Calculated properties

[r2SCAN+rVV10] amorphous TiSi2O6, one NO molecule, at one cell's bottleneck, in a ring of 3 Ti, 4 Si and 7 O atoms, centred 2.12 Å from the nearest atom of the undisturbed glass, closest contact O to O 2.47 Å (remark: not checked against measurements; a learned potential made the glass; the search can miss sites where the gas takes an electron or reacts; the top is approximate, as no saddle converged): barrier to permeation (highest point of the easiest path through the glass, relative to the free gas) = 0.77 eV, barrier to diffusion (highest point of the easiest path through the glass, relative to the lowest site) = 1.27 eV, zero-point correction to the barrier to permeation = 0.05 eV
[rev-vdW-DF2 on r2SCAN+rVV10 geometries] x = 1.5 composition of a-SiOₓ modeled by Si44O66, one NH3 molecule, at one cell's bottleneck, in a ring of 9 Si and 6 O atoms, centred 1.85 Å from the nearest atom of the undisturbed glass, closest contact H to O 1.90 Å (remark: not checked against measurements; the glass is a bond-switching model; for the intact gas, which may also react with the glass): barrier to permeation (highest point of the easiest path through the glass, relative to the free gas) = 0.90 eV, barrier to diffusion (highest point of the easiest path through the glass, relative to the lowest site) = 1.47 eV
[r2SCAN on r2SCAN+rVV10 geometries] glassy GeS2, one CH4 molecule (remark: not checked against measurements; a learned potential made the glass; in some cells the top is approximate, as no saddle converged, or what the saddle joins is unconfirmed, or the barrier is only a lower bound for its path, or one of the path's saddles is unconfirmed, so the barrier may be too low): barrier to permeation (highest point of the easiest path through the glass, relative to the free gas, median over 5 cells) = 0.88 eV, barrier to diffusion (highest point of the easiest path through the glass, relative to the lowest site, median over 5 cells) = 0.90 eV
[rev-vdW-DF2 on r2SCAN+rVV10 geometries] borosilicate glass with four B to 15 Si (modelled as Si30B8O72), one CO2 molecule, at one cell's bottleneck, in a ring of 6 Si, 1 B and 7 O atoms, centred 1.88 Å from the nearest atom of the undisturbed glass, closest contact C to O 2.43 Å (remark: not checked against measurements; the glass is a bond-switching model): barrier to permeation (highest point of the easiest path through the glass, relative to the free gas) = 1.14 eV, barrier to diffusion (highest point of the easiest path through the glass, relative to the lowest site) = 1.53 eV